Calculations on the (110) surface of MgHfCuZn (F-43m) (9.0 Å film) with r2SCAN+SOC yield an electronic density of states near the Fermi level (within about 0.2 eV) of 0.482 states/eV per atom.
With LDA, we obtain for a neutral He interstitial defect in RuAgKF6 (P312, trigonal) (27 atoms/cell) (remark: doubtful: the cells may differ in a second way, such as a distortion that only some of them made, so their differences needn't come from the stated change) a maximum spin magnetic moment on a single atom of 1.481 Bohr magnetons.
Calculations on a (010) slab of GaIn2Sc2N5 (Immm, orthorhombic) (film 6.8 angstroms in thickness) with r2SCAN yield a theoretical E_g of 1.0 eV.
With HSE06, we obtain for a (010) slab of rubidium hydrosulfide (RbHS) (P21/m, monoclinic) (film 20.2 angstroms in thickness) an EA of 1.4 eV.
Calculations on the (11-20) surface of Sr3SSe2 (P-3m1) (6.5 Å film) with HSE06 yield an ionization potential (IP) of 4.3 eV.
Calculations on Sn2CaSr3O8 (Amm2, orthorhombic) with r2SCAN (remark: doubtful: the cell and its end members may not have kept one structure) yield a mixing enthalpy with respect to I4/mmm Sr2SnO4 and I4/mmm Ca2SnO4 of 6.829 meV per atom.
With r2SCAN, we obtain for a (010) slab of Pd3Te2 (Ibam, orthorhombic) (film 16.4 angstroms in thickness) an average nearest-neighbor distance ⟨d_NN⟩ of 2.655 Å, a slab thickness d between the centres of the outermost atoms of 14.20 Å and a closest atom–atom distance of 2.579 Å.
With HSE06, we obtain for a two-dimensional (2D) nanosheet of BiSnSbTe4 (P2/m, monoclinic) (thickness 1 layer) an ionization potential (IP) of 5.1 eV.
Calculations on a neutral Zr-on-In antisite in Zr8In2C3N3 (P-3m1) (48-atom cell, from the pure elements) with MS-PBEl (remark: doubtful: it includes the strain energy of another functional's geometry) yield an E_f of 1.5 eV.
Calculations on a Mg substitutional on Tl in thallium chloride (TlCl) (Fm-3m, cubic) (1/16 substitution) with r2SCAN (remark: doubtful) yield a net magnetic moment of the simulation cell (spin only) of 0.294 Bohr magnetons and a maximum spin magnetic moment on a single atom of 0.010 Bohr magnetons.
Calculations on a (001) slab of In2Ti4C (I41/amd, tetragonal) (film 12.7 angstroms in thickness) with HSE06 yield an electronic density of states near the Fermi level (within about 0.2 eV) of 0.669 states/eV per atom.
With r2SCAN, we obtain for the (110) surface of RbAgC2 (P4/mmm) (18.9 Å film) an ionization potential (IP) of 5.1 eV.
With r2SCAN+D3(BJ), we obtain for a two-dimensional (2D) nanosheet of GaSe2 (P-1, triclinic) (number of layers: 2) a reciprocal of the direction-averaged inverse hole effective mass of 2.144 m_e.
With mBEEF, we obtain for a slab model of the (10-10) surface of Sn2Al3PtCa3 (film thickness ~12 Å, plane indexed on the ordered lattice, Sr replacing the outermost Ca atoms) a WF of 2.9 eV.
Calculations on a (010) slab of VAg2BaS4 (I222, orthorhombic) (film 3.5 angstroms in thickness) with PET-OMat-S (machine-learned potential) yield a surface formation energy of 0.2 J/m^2.
Calculations on ZrY5N6 (C2/m, monoclinic) with r2SCAN yield an atomic volume of 14 Å³ per atom.